Simulation summary

## ScNi4Zn (space group F-43m)
r2SCAN results
root-mean-square Fermi velocity: 3.67 10⁵ m/s
plasma frequency along a: 4.02 eV
plasma frequency along b: 4.02 eV
plasma frequency along c: 4.02 eV

## Ta2CuAl3 (space group P63/mmc)
r2SCAN results
root-mean-square Fermi velocity: 4.52 10⁵ m/s
plasma frequency along a: 2.02 eV
plasma frequency along b: 2.02 eV
plasma frequency along c: 3.25 eV

## RhBe (space group Pm-3m)
r2SCAN results
root-mean-square Fermi velocity: 7.15 10⁵ m/s
plasma frequency along a: 8.86 eV
plasma frequency along b: 8.86 eV
plasma frequency along c: 8.86 eV

## Re3MnIr4 (space group Pmm2)
r2SCAN results
root-mean-square Fermi velocity: 3.09 10⁵ m/s
plasma frequency along a: 3.45 eV
plasma frequency along b: 3.52 eV
plasma frequency along c: 3.11 eV

## HfNiAl (space group P-62m)
r2SCAN results
root-mean-square Fermi velocity: 4.12 10⁵ m/s

## Ru2Si (space group Pnma)
r2SCAN results
root-mean-square Fermi velocity: 3.01 10⁵ m/s
plasma frequency along a: 2.94 eV
plasma frequency along b: 4.45 eV
plasma frequency along c: 3.29 eV

## AuBe5-type ZrNi5 (space group F-43m)
r2SCAN results
root-mean-square Fermi velocity: 2.14 10⁵ m/s
plasma frequency along a: 2.67 eV
plasma frequency along b: 2.67 eV
plasma frequency along c: 2.67 eV

## breithauptite (NiSb) (space group P63/mmc)
r2SCAN results
root-mean-square Fermi velocity: 8.15 10⁵ m/s
plasma frequency along a: 6.56 eV
plasma frequency along b: 6.56 eV
plasma frequency along c: 6.26 eV

## Co2Al9 (space group P21/c)
r2SCAN results
root-mean-square Fermi velocity: 4.81 10⁵ m/s
plasma frequency along a: 3.84 eV
plasma frequency along b: 2.41 eV
plasma frequency along c: 3.02 eV

## Mo2FeAl3 (space group R-3m)
r2SCAN results
root-mean-square Fermi velocity: 3.60 10⁵ m/s
plasma frequency along a: 3.87 eV
plasma frequency along b: 3.87 eV
plasma frequency along c: 3.27 eV

## WTcIr2 (space group Ama2)
r2SCAN results
root-mean-square Fermi velocity: 4.25 10⁵ m/s
plasma frequency along a: 4.37 eV
plasma frequency along b: 3.64 eV
plasma frequency along c: 3.79 eV

## YCuAl (space group P-62m)
r2SCAN results
root-mean-square Fermi velocity: 4.16 10⁵ m/s

## HfFeAl (space group Cmcm)
r2SCAN results
root-mean-square Fermi velocity: 2.52 10⁵ m/s
plasma frequency along a: 1.95 eV
plasma frequency along b: 1.76 eV
plasma frequency along c: 2.30 eV

## TiRe2FeAl2 (space group C2/m)
r2SCAN results
root-mean-square Fermi velocity: 2.95 10⁵ m/s
plasma frequency along a: 2.47 eV
plasma frequency along b: 3.44 eV
plasma frequency along c: 2.84 eV

## MnFe2Co3 (space group P-3m1)
r2SCAN results
root-mean-square Fermi velocity: 7.57 10⁵ m/s
plasma frequency along a: 4.16 eV
plasma frequency along b: 4.16 eV
plasma frequency along c: 4.77 eV

## RhAl (space group P213)
r2SCAN results
root-mean-square Fermi velocity: 2.97 10⁵ m/s
plasma frequency along a: 1.36 eV
plasma frequency along b: 1.36 eV
plasma frequency along c: 1.36 eV

## ThNi2 (space group P6/mmm)
r2SCAN results
root-mean-square Fermi velocity: 3.66 10⁵ m/s
plasma frequency along a: 4.53 eV
plasma frequency along b: 4.53 eV
plasma frequency along c: 4.79 eV

## B2 RuAl (space group Pm-3m)
r2SCAN results
root-mean-square Fermi velocity: 6.50 10⁵ m/s
plasma frequency along a: 8.03 eV
plasma frequency along b: 8.03 eV
plasma frequency along c: 8.03 eV

## LuRu2Si2 (space group I4/mmm)
r2SCAN results
root-mean-square Fermi velocity: 5.74 10⁵ m/s
plasma frequency along a: 4.35 eV
plasma frequency along b: 4.35 eV
plasma frequency along c: 5.39 eV

## C14 W2Co3Si
r2SCAN results
root-mean-square Fermi velocity: 2.11 10⁵ m/s
plasma frequency along a: 2.66 eV
plasma frequency along b: 2.66 eV
plasma frequency along c: 3.32 eV

## Sc2NiAl8 (space group P4/mmm)
r2SCAN results
root-mean-square Fermi velocity: 7.21 10⁵ m/s
plasma frequency along a: 5.52 eV
plasma frequency along b: 5.52 eV
plasma frequency along c: 3.03 eV

## NiRu3Al4 (space group P4/mmm)
r2SCAN results
root-mean-square Fermi velocity: 5.07 10⁵ m/s
plasma frequency along a: 4.99 eV
plasma frequency along b: 4.99 eV
plasma frequency along c: 4.97 eV

## TaFeCo (space group Imma)
r2SCAN results
root-mean-square Fermi velocity: 2.50 10⁵ m/s
plasma frequency along a: 3.73 eV
plasma frequency along b: 3.55 eV
plasma frequency along c: 3.79 eV

## AcAl4 (space group P-6m2)
r2SCAN results
root-mean-square Fermi velocity: 7.49 10⁵ m/s
plasma frequency along a: 4.86 eV
plasma frequency along b: 4.86 eV
plasma frequency along c: 4.86 eV